Calculated properties

* ThTe2I2 (P-1), light: 520, lifetime: 1, gap: HSE06, bands: semilocal: a photovoltaic cell's simulation (drift-diffusion, with HSE06's gap and AMSET on r²SCAN's bands) optical-to-electrical conversion efficiency under 520 nm laser irradiation 33.0 %, Voc (520 nm laser) 1.33 V, J_sc/P_in (520 nm laser) 359 mA/W, J–V curve fill factor at a laser wavelength of 520 nm 69 %
* LiCu5Al6Te12 (C2): a photovoltaic cell's simulation (drift-diffusion, with HSE06's gap and AMSET on r²SCAN's bands) optical-to-electrical conversion efficiency under 520 nm laser irradiation 58.7 %, J–V curve fill factor at a laser wavelength of 520 nm 86 %, J_sc/P_in (520 nm laser) 405 mA/W, Voc (520 nm laser) 1.69 V
* MgCdGe2P4 (I-4), light: 520, lifetime: 1, gap: G0W0, bands: semilocal: a photovoltaic cell's simulation (drift-diffusion, with G0W0's gap and AMSET on r²SCAN's bands) optical-to-electrical conversion efficiency under 520 nm laser irradiation 53.0 %, Voc (520 nm laser) 1.70 V, J_sc/P_in (520 nm laser) 379 mA/W, J–V curve fill factor at a laser wavelength of 520 nm 82 %
* Mg2Cd3Ge5P10 (I-4), light: 520, lifetime: 1, gap: HSE06, bands: semilocal: a photovoltaic cell's simulation (drift-diffusion, with HSE06's gap and AMSET on r²SCAN's bands) optical-to-electrical conversion efficiency under 520 nm laser irradiation 57.4 %, Voc (520 nm laser) 1.61 V, J_sc/P_in (520 nm laser) 412 mA/W, J–V curve fill factor at a laser wavelength of 520 nm 87 %